formula  symmetry  system  functional  work function [eV]
orthorhombic FeNi2Ge3  Pnma, #62  (121)-oriented surface  DFT (PBEsol)  4.61
cubic ThScPt2  Fm-3m, #225  (110)-oriented surface  DFT (r2SCAN)  2.98
tetragonal ZnSn2Sb2  I41/amd, #141  (001)-oriented surface  r²SCAN+rVV10  4.10
cubic LaMgCu4  F-43m, #216  (110)-oriented surface  DFT (r2SCAN)  3.69
tetragonal NiSe (nickel selenide)  P4/nmm, #129  (001)-oriented surface  r²SCAN+rVV10  5.11
Mn3Al  I4/mmm  (112) surface  DFT (r2SCAN)  4.60
orthorhombic Th2Mn2In  Cmmm, #65  (010)-oriented surface  DFT (r2SCAN)  4.19
orthorhombic TaNiB  Pmmn, #59  (021)-oriented surface, spin-unpolarized  DFT (r2SCAN)  4.64
Mn3IrAl  P212121  (010) surface  DFT (r2SCAN)  4.37
Nb2Mn  I4/mmm  (110) surface, no spin  DFT (r2SCAN)  4.30
Ni2Pd16B3  C2/m  (110) surface  DFT (r2SCAN)  4.41
monoclinic Li4Mn3Ga2Te9  C2, #5  (001)-oriented surface  DFT (r2SCAN)  4.89
tetragonal TaV2Mo2C3  I4/mmm, #139  (110)-oriented surface  DFT (PBEsol)  4.42
Heusler Rh2MnGe  Fm-3m  (331) surface  DFT (r2SCAN)  4.37
rhombohedral Ta2Mn3Al  R-3m, #166  (10-17)-oriented surface  DFT (r2SCAN)  4.12
Ta6Re4Au  I4/mmm  (001) surface  DFT (r2SCAN)  4.64
B20 PtGa  -  (110)-oriented surface  DFT (r2SCAN)  4.80
Hf2Ti3C4  C2/m  (201) surface  DFT (r2SCAN)  3.53
tetragonal V6ZnIn  P4/mmm, #123  (103)-oriented surface  DFT (r2SCAN)  3.98
orthorhombic Cr2GeN  Cmcm, #63  (112)-oriented surface  DFT (r2SCAN)  4.21
trigonal ZrMn2Pd3  P-3m1, #164  (20-21)-oriented surface  DFT (r2SCAN)  4.42
full-Heusler Co2FeSi  -  (110)-oriented surface  DFT (r2SCAN)  4.87
hexagonal InNbS2  P-6m2, #187  (0001)-oriented surface  DFT (r2SCAN)  3.71
rhombohedral ThCo3  R-3m, #166  (0001)-oriented surface  DFT (r2SCAN)  2.77